First-principles data

compound, space group, system, theory, result, observed
rock salt strontium monoxide, "Fm-3m, No. 225", -, r2SCAN+D4, mean electronic relative permittivity 3.519; long-wavelength refractive index (mean over directions) 1.876; birefringence (extraordinary less ordinary index) 0.000, "electronic permittivity 3.45 (rock-salt), refractive index 1.87 (rock-salt, at 589 nm)"
ScPt7, "Fm-3m, No. 225", -, PBEsol, resistivity at 300 K 11.7 μΩ cm, -
TaV2C, "P6_3/mmc, No. 194", -, HSE06, computed band gap 0.00 eV, -
ScInZnSe3, "Cmcm, No. 63", -, r2SCAN0, volume 25.0 Å³/atom, -
MgCd5Se6, "R3, No. 146", -, r²SCAN, static dielectric constant 9.2, -
Sr2TaNO3, "Cmcm, No. 63", -3.6% biaxial strain in the (010) plane, r²SCAN, "mean in-plane stress, positive in tension -11.10 GPa", -
BaPdSn, "P6_3/mmc, No. 194", -, PBEsol, bulk modulus 51 GPa, -
TaMn2Ga, "P4/mmm, No. 123", -, PBEsol+DMFT, computed band gap 0.00 eV, -
Hg4ZnSSe4, "R3m, No. 160", -, HSE06, computed smallest direct gap 0.153 eV, -
Ba4Mg2BiAsSb2, "Pm, No. 6", -, HSE06, computed smallest direct gap 1.197 eV; hole mass (harmonic mean over directions) 0.766 m_e, -
LiInMn2Sn2, "Imma, No. 74", -, PBEsol, volume 18.8 Å³/atom, -
Sc2MnIr2Sn, "P-3m1, No. 164", -, AM05, magnetic moment 0.65 μB/atom, -